When rhombohedral Ni2Pd2Co3 in R3m ((0001) plane strained biaxially by -0.8%) is calculated with EAM (force field), the energy relative to the unstrained cell is 1.500 meV/atom and the mean in-plane stress, positive in tension is -2.486 GPa.
When Ca2VOsO6 in P21/c is calculated with PBE+U, the volume is 11.7 Å³ per atom.
When Pd8GeSi7 in Pm is calculated with PET-OMat-S (machine-learned potential), the formation energy is -0.51 eV per atom.
When monoclinic AlInN2 in Cm (uniaxial [100] strain of +3%, laterally clamped) is calculated with DFT-LDA (remark: doubtful), the hole mass (harmonic mean over directions) is 0.466 m_e.
When a nanosheet of AuBr is calculated with HSEsol, the calculated smallest direct gap is 2.988 eV.
We ran WC on a sheet of Mo2ReS5Se (-2% uniaxial strain along a shortest lattice vector) (remark: doubtful) and found that its work function is 4.47 eV.
When orthorhombic W2GeSi3 in Amm2 (ε_[100] = -2%, uniaxial) is calculated with GGA-PBE, the longest distance from W to its first shell of neighbours is 2.743 Å and the mean transverse strain is 0.311 %.
When HfSnO4 in Cmmm (+2% uniaxial strain along [010]) is calculated with rSCAN, the hole mass (harmonic mean over directions) is 1.729 m_e.
We ran DFT-LDA on rhombohedral Hf3N2 in R3m and found that its density of states within about 0.2 eV of the Fermi level is 0.610 states/eV per atom.
When monoclinic SnSi2Ge3 in Cc ((001) plane strained biaxially by -1.5%) is calculated with r²SCAN, the calculated band gap is 0.57 eV.
When hexagonal Ge2Sb2Te5 in P-3m1 (+1% uniaxial strain along [1-100]) is calculated with PBE0@PBE, the calculated band gap is 0.95 eV. Experiment gives unstrained Ge2Sb2Te5 (hexagonal, P-3m1) an optical gap of 0.5 eV.
When TlMnVF7 in Cmcm is calculated with PBE+U, the lattice constant a is 6.567 Å, the lattice constant b is 10.85 Å and the lattice constant c is 8.146 Å.
We ran MACE-MPA-0 (machine-learned potential) on rhombohedral AlGa6P4As3 in R3m (remark: without LO-TO splitting) and found that its highest zone-center phonon frequency is 420 cm⁻¹.
When CdI2-type MgBr2 ((0001) plane strained biaxially by +1%) is calculated with PBE+D3(BJ), the strain normal to the (0001) plane is -0.580 %.
When tetragonal SnZn4SiO8 in I-4 ((110) in-plane biaxial strain of -1.5%, no out-of-plane cell relaxation) is calculated with HSE06@PBE, the calculated smallest direct gap is 3.743 eV.
We ran EAM (force field) on B2 NiAl in Pm-3m (+1.2% uniaxial strain along [001]) (remark: without LO-TO splitting) and found that its highest zone-center phonon frequency is 324 cm⁻¹.
We ran MACE-MPA-0 (machine-learned potential) on trigonal Zn2HgCdSe4 in P3m1 ((11-20) in-plane biaxial strain of +2%, no out-of-plane cell relaxation) and found that its energy relative to the unstrained cell is 7.132 meV/atom and its mean in-plane stress, positive in tension is 2.027 GPa.
When tetragonal Pb3ZnO4 in P4mm (ε_[100] = -0.5%, uniaxial) is calculated with revPBE+D3(BJ), the hole mass (harmonic mean over directions) is 2.429 m_e, the energy relative to the unstrained cell is -0.026 meV/atom and the uniaxial stress, positive in tension is 0.057 GPa.
We ran GGA-PBEsol on cubic CoMnSe in F-43m (cell parameters taken from MnCoTe) (remark: without LO-TO splitting) and found that its highest zone-center phonon frequency is 190 cm⁻¹.
We ran GGA-PBEsol on trigonal Nb2HfN3 in P-3m1 and found that its density of states within about 0.2 eV of the Fermi level is 0.434 states/eV per atom.
We ran GGA-PBEsol on monoclinic GaAlIn2P3As in Cm and found that its lowest optical phonon at the zone centre (negative if imaginary) is 48.30 cm⁻¹.
We ran PW91 on monoclinic Ga2ScPO7 in Cm (ε_[010] = +1.5%, uniaxial) and found that its mean electron effective mass is 0.47 electron masses.
When Al2AsSb in P3m1 is calculated with GGA-PBEsol (remark: doubtful: the gap is so narrow that the bands may be inverted), the mean electron effective mass is 0.10 electron masses.
We ran SevenNet-l3i5 (machine-learned potential) on tetragonal ZrSc2CaO6 in I-42m (remark: without LO-TO splitting) and found that its highest zone-center phonon frequency is 748 cm⁻¹.